First-principles data

formula  symmetry  system  theory  remark  result
trigonal Zr3Cu4Si2  No. 157  neutral Si vacancy, 27-atom cell, from the pure elements  PET-OMAD-S (machine-learned potential)  -  defect formation energy 3.26 eV
InGaS2  -  2D sheet  LDA  doubtful: it includes the strain energy of another functional's geometry  ΔE_mix vs. isostructural 2D GaS and 2D InS 12.66 meV per atom